ωB97X-D3(BJ) predicts that gaseous HfI(NMe2)3⁻ (doublet, anion of: tris(dimethylamido)iodohafnium) (remark: the ion is at best metastable) has a Hirshfeld charge on the Hf atom of 0.44 e, a Hirshfeld charge on the I atom of -0.43 e, a least positive Hirshfeld charge on one dimethylamido ligand of -0.35 e, a most positive Hirshfeld charge on one dimethylamido ligand of -0.31 e, a Hirshfeld spin population on the Hf atom of 0.77 and a Hirshfeld spin population on the I atom of 0.07.

ωB97X-D3(BJ) gives gaseous HfF4(NHMe2)⁺ (doublet, in loosely held pieces, cation of: (dimethylamine)tetrafluorohafnium) a Hirshfeld charge on the Hf atom of 1.11 e, a Hirshfeld charge on each F atom of -0.24 e, a Hirshfeld spin population on the Hf atom of 0.00 and a Hirshfeld spin population on each F atom of 0.00.